DFT results

Formula & Space group & Case & Functional & Remark & Result \\
\hline
an isolated pair of neutral Ag and In atoms & - & lowest electronic state found & scalar-relativistic r2SCAN & - & energy of the next electron configuration found above the lowest at 1.3 Å separation 0.14 eV; energy of the next electron configuration found above the lowest at 1.4 Å separation 0.43 eV; energy of the next electron configuration found above the lowest at 1.5 Å separation 0.25 eV; energy of the next electron configuration found above the lowest at 1.6 Å separation 0.08 eV; energy of the next electron configuration found above the lowest at 1.8 Å separation 0.51 eV; energy of the next electron configuration found above the lowest at 2 Å separation 0.79 eV \\
sinoite (disilicon dinitride oxide) & - & C substituting for N (C$_{\mathrm{N}}$) & r²SCAN & - & number of unpaired spins in charge state +1 0.0; number of unpaired spins in charge state 0 1; number of unpaired spins in charge state -1 0.0; C local moment for q = 0 (PAW sphere) 0.40 μB \\
the gas-phase reaction Zn(acac)2(py) → Zn(acac)2 + pyridine & - & acac: acetylacetonato, py: pyridine & PBE0-D3(BJ) & - & Zn-N bond distance to the departing ligand in the reactant complex 2.110 Å; overall Wiberg-Mayer bond order between the leaving ligand and the rest of the complex 0.19; relaxed stretching force constant of the bond being broken 73 N/m; net charge on the dissociating ligand in the undissociated reactant from Bader analysis 0.11 e; electronic bond dissociation energy without fragment relaxation 120 kJ/mol \\
amorphous In-Ga-Zn oxide (In:Ga:Zn = 1:3:2) & - & Ga atom (bonded to 4 O at 1.84 to 1.91 Å), defect-free, quenched sample 3 & r²SCAN & such values missed their lab check; a learned potential made the glass & ⁷¹Ga NMR quadrupolar coupling parameter C_Q 8.4 MHz; η (EFG) 0.62 \\
wurtzite AlN & P63mc & Bi on Al's site, charge +2 & PBEsol (partly with r2SCAN force constants) + T-matrix & not checked against measurements; the defect's scattering is probably a little low; a weak resonance can come from the cell's size; from a small supercell, whose images affect the defect strongly & ν$_{res}$ for phonon scattering 2.9 THz \\
monoclinic gallium oxide & - & In substituting for Ga (In$_{\mathrm{Ga}}$), octahedral Ga site, neutral charge state, defect concentration 1 × 10²⁰ cm⁻³, lattice parameters b < c < a & r2SCAN + T-matrix and Boltzmann transport & this method missed its lab check & a-axis phonon thermal conductivity at 300 K 13.1 W/(m·K); lattice contribution to the thermal conductivity along [010] at 300 K 21.0 W/(m·K); κ$_{lat}$ normal to the ab plane at 300 K 16.8 W/(m·K) \\
Cl-covered Si$_{0.5}$Ge$_{0.5}$(100)-(2×1) in which both atoms of every dimer carry one Cl each & - & reaction SiH4 → SiH3* + H* (opening one of the surface's Si-Ge bonds), supercell area of 1.22 nm² & HSE06-D3(BJ)//r2SCAN+rVV10 & not checked against measurements; one random arrangement of the alloy & ΔE, separated reactants → adsorbed products 0.21 eV \\
Si(100)-(2×1):H with one H on each dimer atom & - & etch step (*Si)2(*SiH)SiH + Br2(g) → (*Si)2(*SiH)SiBr + HBr(g) (Br2 replacing H), cell area 1.18 nm² & RPBE//r2SCAN+rVV10 & r2SCAN+rVV10 missed its lab check on barriers; a lower path may exist; a spin crossing wasn't calculated; a structure isn't fully relaxed; its electronic state is in doubt; other bonds change too; the saddle covers only part of the step & E$_{a}$ (relative to an intermediate) 1.41 eV; E$_{TS}$ − E$_{separated}$ reactants 1.26 eV; reverse barrier from the adsorbed products 2.87 eV \\
CHCHCHC adsorbed on Al/Sc-terminated Al3Sc(111) & - & - & rev-vdW-DF2 & - & shortest interfacial C–Al bond, adsorbate C to surface Al 1.98 Å; shortest interfacial C–Sc bond, adsorbate C to surface Sc 2.24 Å; longest intra-adsorbate C-C bond length 1.44 Å; longest C-H bond length in the adsorbate 1.11 Å \\
lithium niobate & R3c & LiNbO$_{3}$ prototype, [0001] tensile loading, all other stresses zero & RPBE & past the first instability in r2SCAN & true tensile stress at 12.5% strain 16.2 GPa; true tensile stress at 15% strain 17.1 GPa; true tensile stress at 17.5% strain 17.1 GPa; true tensile stress at 20% strain 16.8 GPa \\
hydrogen interstitial near the heterointerface of an amorphous Al$_{2}$O$_{3}$ film on amorphous InGa$_{3}$Zn$_{2}$O$_{8}$ & - & distance to interface 2 = 3.0 Å, in a-InGa$_{3}$Zn$_{2}$O$_{8}$, CN(O) = 1 at q = +1, CN(Ga) = 1 and CN(In) = 1 at q = -1 & HSE06 & one site in one model; shallow levels aren't counted; its depth differs with its charge & stable charge state q for any E$_{F}$ in the a-InGa$_{3}$Zn$_{2}$O$_{8}$ gap 1 e \\
NaAu2 & Fd-3m & r2SCAN structure & r²SCAN & - & resistivity–mean free path product, constant-λ approximation 15.3 ×10⁻¹⁶ Ω m² \\
a shorted capacitor of polar (Pca21) Hf0.5Zr0.5O2 (001) between RuAl(110) electrodes & - & 6 cation planes thick, ordered alloy, CsCl-type RuAl strained to fit the film, abrupt single-domain model, polarization counted from cubic fluorite & LDA on r2SCAN+rVV10 geometries & not checked against measurements; the film is so thin that its interfaces distort its middle & out-of-plane internal field E$_{int}$ in the film (positive if parallel to the polarization) -0.7 MV/cm \\
Al2Y & Fd-3m & Al vacancy & r2SCAN + dilute-defect thermodynamics & this method missed its lab check on diffusion in compounds & E$_{f}$^eff (300 °C, stoichiometric) 1.74 eV; effective formation energy at 300 °C with 0.2 at.% excess Al 2.34 eV; effective formation energy at 300 °C with 0.2 at.% excess Y 1.04 eV \\
bixbyite indium oxide & Ia-3 & Ru substituting for In (Ru$_{\mathrm{In}}$), lowest-energy structure taken separately for each charge & r²SCAN & one charge would lose its carrier to a band; not checked against measurements & transition level ε(+1/0) measured from the VBM 1.97 eV; pressure dependence of the (+1/0) level above E$_{V}$, d(E$_{T}$ − E$_{V}$)/dP 2 meV/GPa; pressure coefficient of E$_{C}$ − ε(+1/0) 31 meV/GPa \\
amorphous In-Zn oxide (In:Zn = 1:1) & - & O atom (bonded to 2 In and 2 Zn; 2.69 Å from the defect) at an O vacancy (charge 0; the missing O was bonded to 4 In; nearest metals In at 1.7 Å, In at 2.2 Å, In at 2.3 Å, In at 2.6 Å and Zn at 3.1 Å) & LAK on r2SCAN geometries & such values missed their lab check; a learned potential made the glass; includes a lasting rearrangement of the glass; the sign means little, as η is near 1 & C_Q(¹⁷O) -2.43 MHz \\
cubic aluminum arsenide & - & B in an interstitial position (B$_{\mathrm{i}}$) & r²SCAN & the spin is unsure; a lower state may be missing & number of unpaired spins in charge state +1 0.0; number of unpaired spins in charge state 0 1; number of unpaired spins in charge state -1 0.0; B local moment for q = 0 (PAW sphere) 0.27 μB \\
gaseous ZnClBr & - & name: bromochlorozinc & ωB97M-V without VV10//ωB97X-D3(BJ) & not checked against measurements & average static electronic dipole polarizability 8.83 Å3 \\
product complex for the gas-phase protonolysis reaction Rh(CH$_{2}$CHCH$_{2}$)(CO)$_{2}$ + HCOOH → Rh(HCOO)(CO)$_{2}$ + CH$_{3}$CHCH$_{2}$ & - & spin multiplicity 1 & ωB97M-V//ωB97X-D3(BJ) & not checked against measurements & relative enthalpy ΔH at 298 K (isolated reactants taken as zero) -49.8 kJ/mol \\
the reaction SiH2F* → SiH2* + F* on Co/Si-terminated CoSi(100) & - & - & RPBE//rev-vdW-DF2 & - & reaction barrier measured from the adsorbed reactant 0.57 eV \\
baddeleyite-type hafnium oxide & - & C substituting for O (C$_{\mathrm{O}}$), 3-fold Hf-coordinated O site, mean distance 2.08 Å, total magnetic moment 0 μB for q = +6 and 1 μB for q = +5 & HISS & it has rearranged away from the named sites; one charge is never the lowest (negative U); an unsure charge correction; this method missed its lab check & transition level ε(+6/+5) measured from the VBM 3.25 eV; transition level ε(+6/+5) measured down from the CBM 3.33 eV \\
wurtzite-structure GaN with 33.3% of its cation sites occupied by In & - & (0001) film, +2% biaxial strain, one Ga$_{32}$In$_{16}$N$_{48}$ SQS & r2SCAN+rVV10 & not checked against measurements & longitudinal sound velocity v$_{33}$^D 6.93 km s⁻¹ \\
amorphous mixed oxide of indium, gallium and zinc in the atomic proportions 1:3:6 & - & O atom (bonded to 1 Ga and 2 Zn at 1.81 to 1.94 Å), defect-free, melt-quenched sample 4 & HSE06 on r2SCAN geometries & such values missed their lab check; a learned potential made the glass & C_Q(¹⁷O) 4.18 MHz \\
isolated neutral Zn–Ta atom pair & - & screened-to-unscreened ratio of the internuclear potential, for the lowest state found & scalar-relativistic r2SCAN & not checked against measurements; lacks spin-orbit coupling, which matters here & screening function at an interatomic distance of 1 Å 0.00499; screening function at an interatomic distance of 1.1 Å 0.00344; screening function at an interatomic distance of 1.2 Å 0.00238; screening function at an interatomic distance of 1.3 Å 0.00166; screening function at an interatomic distance of 1.4 Å 0.00116; screening function at an interatomic distance of 1.5 Å 0.000820 \\